A Ga atom (bonded to 4 O; 3.54 Å from the defect) at an O vacancy holding one H (charge +1; as H on metal; the missing O was bonded to 3 In and 1 Zn; nearest metals Zn at 1.9 Å, In at 2.0 Å, In at 2.4 Å, In at 2.4 Å and Ga at 3.5 Å) in amorphous InGaZnO4 was studied in LAK on r²SCAN geometries (remark: such values missed their lab check; a learned potential made the glass), where its quadrupole coupling C_Q of ⁷¹Ga equals -13.4 MHz.